First-principles data

Calculations on Sr3Sn2O7 (space group Cmmm) with MACE-MPA-0 (machine-learned potential) (remark: doubtful: it relaxed to a cell whose proportions differ from the given one's by over 8%) yield an E_form of -2.34 eV per atom. With MS0, we obtain for CoTiNi2N (space group P4/mmm, tetragonal) a DOS within ~0.4 eV of E_F of 0.611 states/eV per atom, a spin polarization near the Fermi level of 31.71 % and a highest spin moment of any atom of 1.372 μB. With HSE, we obtain for Hf2GaSb3 (space group P-4m2) (at 4.5 GPa) a DOS within ~0.2 eV of E_F of 0.267 states/eV per atom. With HSE06+D3, we obtain for PbBrI (space group R-3m, rhombohedral) an a-axis length of 4.539 Å, a c-axis length of 40.95 Å, a ρ_calc of 5.646 g/cm³, a ⟨d_NN⟩ of 3.146 Å, a shortest I–X distance (X in the first shell) of 3.229 Å and a maximum first-shell bond length around iodine of 3.229 Å. With GGA-PBEsol, we obtain for LaEuPo2 (space group P4/mmm, tetragonal) an E_form of -1.33 eV per atom. Calculations on Rb3TeH (space group Pm-3m, cubic) with HSE yield an E_form of -0.74 eV per atom. Calculations on YCrF6 (space group R-3, rhombohedral) with PBEsol+U yield a net magnetization of 0.38 μB per atom. With GGA-PBEsol, we obtain for Hg4ZnS3Se2 (space group R3m, rhombohedral) (on the lattice of Cd4ZnS3Se2) a lowest q = 0 optical phonon frequency ν_opt (minus sign if imaginary) of 15.92 cm-1. Calculations on Ta4CoCuAl4 (space group Amm2, orthorhombic) with LDA (remark: doubtful: it includes the strain energy of another functional's geometry) yield an E_form of -0.23 eV per atom. Calculations on Zr2TiGeO8 (space group Imm2, orthorhombic) with TM (remark: doubtful: it includes the strain energy of another functional's geometry) yield an E_form of -2.91 eV per atom. Calculations on Si2CN4 (space group Aea2) (+2.4% uniaxial strain along [100]) with HISS yield a V/N of 13.2 A^3/atom. Calculations on Sc6Sn2SiTe3 (space group C2/m, monoclinic) (at 1 GPa) with GGA-PBEsol yield a V/N of 23.5 A^3/atom. With GGA-PBEsol, we obtain for HfCoGe2 (space group P4/nmm) a DOS within ~0.2 eV of E_F of 0.524 states/eV per atom, a G_Hill of 84.52 GPa, an E_Hill of 212.3 GPa, a C11 of 235.5 GPa, a C12 of 100.3 GPa and a C13 of 108.9 GPa. Calculations on Y6AlGaN2 (space group Fm-3m, cubic) (+6.75% shear strain between [110] and [001]) with HISS yield a DOS within ~0.2 eV of E_F of 0.347 states/eV per atom, an E(ε) − E(0) of 22.87 meV atom⁻¹ and a shear component of the stress tensor of 5.067 GPa. With GGA-PBEsol, we obtain for NiAgC4N4 (space group Cmcm, orthorhombic) a highest spin moment of any atom of 0.454 μB. With GW (G0W0@r²SCAN), we obtain for KLiCdSe2 (space group I-4m2, tetragonal) (on the lattice of KLiMgSe2) a calculated energy gap of 2.79 eV. Calculations on Ag2CuIn (space group I4/mmm) with GGA-PBEsol (remark: without LO-TO splitting) yield a highest Γ-point phonon frequency of 172 cm-1. Calculations on ZnCP2 (space group C2/m, monoclinic) with rVV10 yield a V/N of 19.1 A^3/atom. Calculations on Lu2SbTe (space group C2/m, monoclinic) with HSE yield a calculated energy gap of 0.00 eV. Calculations on Au3C (space group R-3m, rhombohedral) with MACE-MPA-0 (machine-learned potential) yield a G_Hill of 16.05 GPa, an E_Hill of 45.59 GPa, a max. Γ phonon freq. (computed cell) of 457.7 cm-1 and a Voigt-Reuss-Hill Poisson ratio ν_VRH of 0.420. With HISS+SOC, we obtain for ordered K2Te0.5Se0.5 (space group P4/mmm, tetragonal) a CBM effective mass of 0.34 m0. With r²SCAN+rVV10, we obtain for BaAlGaPo4 (space group I222, orthorhombic) a harmonic average of the effective mass of holes over crystal directions of 0.225 m0. With SCAN, we obtain for BaGa2 (space group I41/amd, tetragonal) (remark: doubtful: it includes the strain energy of another functional's geometry) an E_form of -0.47 eV per atom. Calculations on MgVO3 (space group Cmcm, orthorhombic) (-1% uniaxial strain along [001]) with HISS yield a lowest q = 0 optical phonon frequency ν_opt (minus sign if imaginary) of 104.4 cm-1. With GGA-PBEsol, we obtain for BaCo2Sn2 (space group I4/mmm) a polycrystalline shear wave velocity of 1.766 km/s and a Debye temperature from elastic constants of 210.5 K. With r²SCAN+D3(BJ), we obtain for ZnSe (+4.5% uniaxial strain along [110], other dimensions held) an E(ε) − E(0) of 14.29 meV atom⁻¹ and a uniaxial stress σ (positive in tension) of 4.791 GPa. Calculations on PtCuAl (space group P-3m1, trigonal) with EAM (force field) (remark: without LO-TO splitting) yield a highest Γ-point phonon frequency of 282 cm-1. With r²SCAN, we obtain for Fr3HBrCl (space group C2/m, monoclinic) an average high-frequency dielectric constant of 2.642 and an isotropically averaged refractive index n(λ → ∞) of 1.625. Calculations on beta-TeO3 (-1.5% biaxial strain in the (11-20) plane) with evGW0@PBEsol yield a calculated direct gap E_g,dir of 3.657 eV. With SCAN, we obtain for OsGa3 (space group P42/mnm) (+2.4% biaxial strain in the (001) plane) a calculated direct gap E_g,dir of 1.072 eV. Calculations on Ni3Se5O (space group R3, rhombohedral) with HSE yield a calculated energy gap of 0.00 eV. With r²SCAN, we obtain for HgCd3S2Se2 (space group R3m, rhombohedral) an E_form of -0.53 eV per atom.